Within rev-vdW-DF2//r2SCAN+rVV10, COF2 adsorbate on a hydroxylated α-Al2O3(0001) surface with a bridging OH coverage of 15.3 per nm² (molecularly adsorbed at 0.73 per nm²) (remark: not checked against measurements) is found to have an adsorption energy (negative if bound) of -0.46 eV. Within rev-vdW-DF2//r2SCAN+rVV10, hexafluoroacetylacetone (enol) adsorbed on bare rutile SnO2(110) (molecularly adsorbed at 0.78 per nm²) (remark: not checked against measurements; depends on the slab's thickness; at best metastable, as a reacted form is lower in r2SCAN+rVV10) is found to have an adsorption energy (negative if bound) of -1.76 eV. AlMe2Cl adsorbed on 4H-SiC(000-1), with one H on each top C atom (molecularly adsorbed at 1.02 per nm²) was studied in HSE06-D3//r2SCAN+rVV10 (remark: not checked against measurements; counts from the monomer, though the vapour can be largely dimers), where its adsorption energy (negative if bound) equals -0.60 eV. Within RPBE//rev-vdW-DF2, CO adsorbed on the TiSi2 (131) facet terminated by silicon and titanium (C54 structure, a axis shortest, c axis longest) (remark: the same calculation in rev-vdW-DF2 missed its lab check) is found to have an adsorption energy E_ads (negative = bound) of -1.23 eV and a reaction energy to form it from the gases CH4, H2O and H2 of 1.49 eV. F2 adsorbed on Cl-terminated Si(100)-(2×1) with one Cl per dimer atom (molecularly adsorbed at 0.85 per nm²) was studied in r2SCAN+rVV10 in VASP (remark: not checked against measurements; at best metastable, as a reacted form is lower in r2SCAN+rVV10), where its adsorption energy (negative if bound) equals -0.14 eV. the CH2NH adsorbate on Cu(111) was studied in RPBE//rev-vdW-DF2 (remark: the same calculation in rev-vdW-DF2 missed its lab check), where its adsorption energy E_ads (negative = bound) equals -0.18 eV and its reaction energy to form it from the gases CH4, NH3 and H2 equals 2.28 eV. GaMe3 adsorbed on fluorinated bixbyite In2O3(111), with 10.1 F per nm² (molecularly adsorbed at 0.56 per nm²) was studied in r2SCAN+rVV10 (remark: not checked against measurements; one of several forms of this termination; at best metastable, as a reacted form is lower in r2SCAN+rVV10; a bond of the surface opens), where its adsorption energy (negative if bound) equals -1.16 eV. Within ωB97M-V//r2SCAN+rVV10, GaMe2Cl adsorbed on α-cristobalite SiO2(101) with 4.9 single silanols per nm² (molecularly adsorbed at 0.61 per nm²) (remark: the same calculation in r2SCAN+rVV10 missed its lab check; counts from the monomer, though the vapour can be largely dimers) is found to have an adsorption energy (negative if bound) of -1.11 eV. Within r2SCAN+rVV10, adsorbed TaCl5 on clean InP(110) (molecularly adsorbed at 0.68 per nm²) (remark: this method missed its lab check) is found to have an adsorption energy (negative if bound) of -1.81 eV. cyclo[C(CH2CH3)(SiCl3)CHCHCHCH] adsorbed on Ni-terminated δ-Ni2Si(100) (axes b < a < c) was studied in r2SCAN+rVV10//rev-vdW-DF2 (remark: the same calculation in rev-vdW-DF2 missed its lab check), where its adsorption energy E_ads (negative = bound) equals -2.29 eV and its formation energy referenced to gas-phase CH4, SiH4, HCl and H2 equals 3.17 eV. Within ωB97M-V//r2SCAN+rVV10, H2O on fluorinated bixbyite Y2O3(111) (3.1 bridging F/nm²) (molecularly adsorbed at 0.52 per nm²) (remark: not checked against measurements) is found to have an adsorption energy (negative if bound) of -1.07 eV. Within optB88-vdW//rev-vdW-DF2, the C2H6 adsorbate on Ru(10-11) (remark: the same calculation in rev-vdW-DF2 missed its lab check) is found to have an adsorption energy E_ads (negative = bound) of -0.40 eV and an E_form using CH4 gas and H2 gas as references of 0.32 eV.